Simulation summary

Calculations on InAs (F-43m) with Mg on 3.12% of the In sites (5.6×10²⁰ cm⁻³) (periodic array of neutral dopants, at the undoped r2SCAN+rVV10 lattice, site symmetry -43m) with r²SCAN (remark: not checked against measurements) yield a mean nearest-neighbor distance of Mg of 2.585 Å, a displacement of Mg from the lattice site of 0.00 Å and a mean nearest-neighbor distance of the replaced atom in the undoped host of 2.634 Å.